{"formula": "ordered Mg0.4Hg0.2Zn0.4Se", "sg": "I-4m2", "xc": "SOGGA", "calculated minimum direct band gap [eV]": 0.835}
{"formula": "potassium dichloroiodate(I) (KICl2)", "sg": "C2/c", "case": "(001) facet, 8.7 Å thick film", "xc": "DFT-HSE06", "EA [eV]": 3.47}
{"formula": "ZrMo2B4", "sg": "Immm", "xc": "mBEEF", "remark": "doubtful: it includes the strain energy of another functional's geometry", "enthalpy of formation [eV atom⁻¹]": -0.61}
{"formula": "ordered Ta0.4375Nb0.5625", "sg": "Pm-3m", "case": "neutral niobium vacancy (next to 8 Nb), in the niobium-rich limit, using a cell of 32 atoms", "xc": "DFT-r2SCAN", "E_f [eV]": 2.53}
{"formula": "ScHfMn4", "sg": "F-43m", "case": "iron-for-manganese substitution, 1 out of 16", "xc": "DFT-PBEsol", "a [Å]": 6.862, "average of the 6 shortest interatomic distances from the doping site [Å]": 2.439, "ΔV/V (per-atom volumes) [%]": 0.031}
{"formula": "chromium disulfide (CrS2)", "sg": "R3m", "case": "sheet, 3 ML", "xc": "r²SCAN+D3(BJ)", "cleavage energy [J/m^2]": 0.45}
{"formula": "Al3BP3As", "sg": "Pmm2", "case": "silicon-for-phosphorus substitution (next to 2 Al and 2 B), 1 out of 12", "xc": "DFT-PBEsol", "remark": "doubtful: the moment doesn't fit the electron count, so bands are partly filled on this k-mesh", "total magnetic moment per cell [Bohr magnetons]": 0.556, "maximum local spin moment [Bohr magnetons]": 0.085}
{"formula": "W5Mo", "sg": "P4/mmm", "case": "(110) surface, 8.9 Å film", "xc": "EAM (force field)", "γ_surf [J/m^2]": 2.50}
{"formula": "Sr5Sb4O15", "sg": "P-3m1", "xc": "DFT-HSE06", "volumetric mass density [g/cm³]": 6.052, "mean nearest-neighbour distance [Å]": 2.057, "a [Å]": 5.657, "unit cell dimension c [Å]": 11.54, "avg. distance from Sb to its 3 NNs [Å]": 1.918}
{"formula": "GdPt2In", "sg": "P63/mmc", "case": "(10-10) facet, 3.9 Å thick film", "xc": "HISS", "magnetic moment [μ_B/atom]": 1.82}
{"formula": "Nb3N", "sg": "Pnma", "case": "(100) facet, 8.2 Å thick film", "xc": "DFT-PBEsol", "DOS within ~0.2 eV of E_F [states/eV per atom]": 0.643}
{"formula": "BaHfS3", "sg": "Cmmm", "case": "Bi substituting for Hf, 1 in 6", "xc": "DFT-HSE06", "remark": "doubtful: it includes the strain energy of another functional's geometry", "substitution energy E_sub [eV]": 5.84}